Calculated properties

## amorphous InGaZnO4, O atom (bonded to 2 In, 1 Ga and 1 Zn; 2.85 Å from the defect) at interstitial H (charge +1; as a hydroxyl; nearest metals Zn at 2.2 Å, Ga at 2.4 Å, In at 2.7 Å, Ga at 2.8 Å and In at 2.9 Å)
DFT (r2SCAN) results
remark: such values missed their lab check; a learned potential made the glass
C_Q(¹⁷O): -1.61 MHz
asymmetry parameter η of the electric field gradient tensor: 0.87